crystal, theory, remark, result
a single Cu adatom on one layer of pseudomorphic Pt on Ru(0001), transition-state theory on RPBE with r2SCAN+rVV10's prefactor, not checked against measurements; the added element's arrangement is assumed, "surface-diffusion hop rate per path, lowest-barrier direction, 25 °C 2.5e+10 s⁻¹; surface-diffusion hop rate per path, lowest-barrier direction, 100 °C 6.2e+10 s⁻¹"
a single Cu adatom on Cu(111) with a quarter monolayer of Cl, transition-state theory on r2SCAN+rVV10, not checked against measurements; the added element's arrangement is assumed, "surface-diffusion hop rate per path, lowest-barrier direction, 25 °C 2.2e+08 s⁻¹; surface-diffusion hop rate per path, lowest-barrier direction, 100 °C 1.6e+09 s⁻¹; surface-diffusion hop rate per path, lowest-barrier direction, 250 °C 1.5e+10 s⁻¹; surface-diffusion hop rate per path, lowest-barrier direction, 400 °C 5.3e+10 s⁻¹"
isolated Cu adatom on one pseudomorphic Cu layer grown on Ta(110), transition-state theory on r2SCAN+rVV10, "not checked against measurements; the search for paths was incomplete; the adatom is metastable, as it's lower once it enters or rearranges the surface; a saddle lies slightly off the traced path; the adatom is partly embedded, or the surface buckles under it; the added element's arrangement is assumed; the prefactor is assumed, and may be tenfold off; only a scale, as the barrier is under 3 kT", "surface-diffusion hop rate per path, lowest-barrier direction, 250 °C 1.1e+12 s⁻¹; surface-diffusion hop rate per path, lowest-barrier direction, 400 °C 2.3e+12 s⁻¹"
a single W adatom on one layer of pseudomorphic Ta on Mo(110), transition-state theory on RPBE with r2SCAN+rVV10's prefactor, not checked against measurements; the added element's arrangement is assumed, "surface-diffusion hop rate per path, lowest-barrier direction, 25 °C 130 s⁻¹; surface-diffusion hop rate per path, lowest-barrier direction, 100 °C 15000 s⁻¹; surface-diffusion hop rate per path, lowest-barrier direction, 250 °C 3.1e+06 s⁻¹; surface-diffusion hop rate per path, lowest-barrier direction, 400 °C 6.2e+07 s⁻¹"
one Ni adatom on Cl/Si(100)-(2×1) with Cl–Si–Si–Cl dimers, transition-state theory on PBEsol with r2SCAN+rVV10's prefactor, "the same calculation in r2SCAN+rVV10 missed its lab check on barriers; it lies within the top layers, so is no ordinary adatom", "surface-diffusion hop rate per path, lowest-barrier direction, 25 °C 3.7e-09 s⁻¹; surface-diffusion hop rate per path, lowest-barrier direction, 100 °C 7.5e-05 s⁻¹; surface-diffusion hop rate per path, lowest-barrier direction, 250 °C 6.1 s⁻¹; surface-diffusion hop rate per path, lowest-barrier direction, 400 °C 3200 s⁻¹"
isolated Cu adatom on the single-layer W0.75Cu0.25/W(110) surface alloy, transition-state theory on PBEsol with r2SCAN+rVV10's prefactor, not checked against measurements; the added element's arrangement is assumed, "surface-diffusion hop rate per path, lowest-barrier direction, 25 °C 59000 s⁻¹; surface-diffusion hop rate per path, lowest-barrier direction, 100 °C 2e+06 s⁻¹; surface-diffusion hop rate per path, lowest-barrier direction, 250 °C 1.1e+08 s⁻¹; surface-diffusion hop rate per path, lowest-barrier direction, 400 °C 1.1e+09 s⁻¹"
"isolated Cu adatom on the clean, Ti-terminated TiN(111) surface", transition-state theory on rev-vdW-DF2, the same calculation in r2SCAN+rVV10 missed its lab check on barriers; the program warned about an electronic state, "surface-diffusion hop rate per path, lowest-barrier direction, 25 °C 1.7e+10 s⁻¹; surface-diffusion hop rate per path, lowest-barrier direction, 100 °C 4.3e+10 s⁻¹"
single Ru adatom on S-covered Ir(111) (θ_S = 0.25 ML), transition-state theory on RPBE, "not checked against measurements; functionals disagree on its spin; the added element's arrangement is assumed; the prefactor is assumed, and may be tenfold off", "surface-diffusion hop rate per path, lowest-barrier direction, 25 °C 650000 s⁻¹; surface-diffusion hop rate per path, lowest-barrier direction, 100 °C 2.1e+07 s⁻¹; surface-diffusion hop rate per path, lowest-barrier direction, 250 °C 1.1e+09 s⁻¹; surface-diffusion hop rate per path, lowest-barrier direction, 400 °C 1.1e+10 s⁻¹"
single Cu adatom on the Co_0.75Mo_0.25 top layer of Co(0001), transition-state theory on RPBE, not checked against measurements; the added element's arrangement is assumed, "surface-diffusion hop rate per path, lowest-barrier direction, 25 °C 1e+08 s⁻¹; surface-diffusion hop rate per path, lowest-barrier direction, 100 °C 7.2e+08 s⁻¹; surface-diffusion hop rate per path, lowest-barrier direction, 250 °C 6.8e+09 s⁻¹; surface-diffusion hop rate per path, lowest-barrier direction, 400 °C 2.4e+10 s⁻¹"
individual Ni atom on an uncovered AlN(10-10) substrate, transition-state theory on PBEsol with r2SCAN+rVV10's prefactor, the same calculation in r2SCAN+rVV10 missed its lab check on barriers; functionals disagree on its spin, "surface-diffusion hop rate per path, lowest-barrier direction, 25 °C 1.9e+09 s⁻¹; surface-diffusion hop rate per path, lowest-barrier direction, 100 °C 8.8e+09 s⁻¹; surface-diffusion hop rate per path, lowest-barrier direction, 250 °C 5.1e+10 s⁻¹; surface-diffusion hop rate per path, lowest-barrier direction, 400 °C 1.4e+11 s⁻¹"